Computed values

r²SCAN predicts that an Ir_Pt center in MgLaPt in #129 (substituted fraction x = 1/8) has a density of states within about 0.4 eV of the Fermi level of 0.626 states/eV per atom. TASK gives a Cd_In center in InB3P2As2 in #38 (x_Cd = 25%) a density of states within about 0.4 eV of the Fermi level of 0.081 states/eV per atom. MS-PBEl predicts that a Br_Te center in Sc3As2Te in #194 (substituted fraction x = 1/8) has a density of states within about 0.4 eV of the Fermi level of 0.303 states/eV per atom. HSE predicts that Nb24Te7Br in #47 (mid pair) has a density of states within about 0.4 eV of the Fermi level of 0.456 states/eV per atom.